Computed values

* AgPtRu<sub>2</sub> (P3m1): DFT-r2SCAN lattice constant a 2.747 Å, lattice constant c 27.29 Å
* Al<sub>5</sub>GaAs<sub>6</sub> (P3m1): DFT (LDA) calculated widest gap near the Fermi level 1.077 eV, calculated gap between filled and empty levels 1.077 eV
* BiSbTe3, sheet: PBE+D3(BJ) ionization energy 5.1 eV
* α-trimanganese tetraoxide, neutral O<sub>i</sub>, 28-atom simulation cell, O-rich chemical potentials: DFT-PBE (remark: not the ground state) defect formation energy -0.1 eV
* MgVF5 (C2/c): LDA+U volume 12 Å³/atom
* Ti<sub>5</sub>C<sub>2</sub>N<sub>3</sub> (C2/m): PET-MAD-S 1.6 (machine-learned potential) bulk modulus 265 GPa
* ordered Ga<sub>0.5</sub>Al<sub>0.5</sub>As<sub>0.5</sub>Sb<sub>0.5</sub>(11-20) surface (R3m), slab thickness = 10.5 Å: DFT-PBEsol ionization energy 4.8 eV
* PtHfSi<sub>2</sub>(010) surface (Pmn2<sub>1</sub>), slab thickness = 22.8 Å: DFT-PBE (remark: doubtful: it includes the strain energy of another functional's geometry) surface energy 1.8 J/m2
* ordered MoS<sub>0.5</sub>Te<sub>1.5</sub> (P3m1), P<sub>S</sub>, on 1 of 4 sublattice sites: rev-vdW-DF2 substitution energy 1.2 eV
* MnAu2 (I4/mmm), (001) surface, 13.0 Å film: DFT-PBE density of states within about 0.2 eV of the Fermi level 0.501 states/eV per atom, spin polarisation near the Fermi level -41.94 %, largest spin moment on one atom 3.963 μB
* In2O3 (C2/c), (001) surface, 5.3 Å film: HSE06@PBE ionization energy 8.1 eV; vs lab value: In2O3 (Ia-3): ionisation energy 8.15 eV
* Ga2S2Se (Cc), (010) surface, 9.8 Å film: rev-vdW-DF2 ionization energy 6.1 eV
* RbRu2Ge2 (Fddd), (010) surface, 5.3 Å film: DFT-PBE density of states within about 0.2 eV of the Fermi level 1.027 states/eV per atom
* ordered Sn<sub>0.25</sub>Ge<sub>0.5</sub>Si<sub>0.25</sub>O<sub>2</sub> (C2), Sb<sub>Ge</sub>, on 1 of 4 sublattice sites: DFT-PBEsol net spin moment of the cell 1 μB, largest spin moment on one atom 0.216 μB
* Sn<sub>2</sub>GeSe<sub>6</sub> (P-31m): SevenNet-0+D3(BJ) (machine-learned potential) elastic constant C44 3.21 GPa
* ordered Zr<sub>0.5</sub>Ti<sub>0.5</sub>Si<sub>2</sub> (F222), neutral V<sub>Si</sub> (next to 9 Si, 2 Ti and 3 Zr), 36-atom supercell, referenced to the pure elements: DFT-PBE defect formation energy 2.3 eV
* wurtzite GaAs (P63mc), (10-10) surface, 6.9 Å film: DFT-PBEsol ionization energy 5.0 eV; vs lab value: GaAs (phase not stated): ionisation energy 5.47 eV (photothreshold)
* SnSi<sub>2</sub> (C2/m), As<sub>Sn</sub> (next to 1 Si and 3 Sn), 12.5% As substitution: DFT-PBEsol density of states within about 0.4 eV of the Fermi level 0.210 states/eV per atom
* ordered Mg<sub>0.5</sub>Zn<sub>0.5</sub>Te (P3m1): PET-MAD-S 1.6 (machine-learned potential) volume 31 Å³/atom
* InGaS3 (Cm), Cd substituting for In (6-fold site), 25% Cd: DFT-PBE net spin moment of the cell 0.999 μB, largest spin moment on one atom 0.339 μB
* GaZnPtSr (R3m): revPBE density of states within about 0.2 eV of the Fermi level 0.446 states/eV per atom, mean Fermi velocity 6.080 10⁵ m/s
* NiAl<sub>3</sub> (nickel trialuminide) (C2/m), (010) surface plane, slab thickness = 8.3 Å: DFT (LDA) calculated band gap 0.0 eV; vs lab value: bulk NiAl3 (Pnma): band gap 0 eV (metallic, no gap)
* Sn2SiGe3 (P3m1), (11-20) surface, 6.3 Å film, hydrogen-capped: DFT-PBEsol ionization energy 4.6 eV
* ordered In<sub>0.5</sub>Al<sub>0.5</sub>P<sub>0.5</sub>As<sub>0.5</sub> (R3m): PET-OMat-S (machine-learned potential) energy of formation -0.3 eV/atom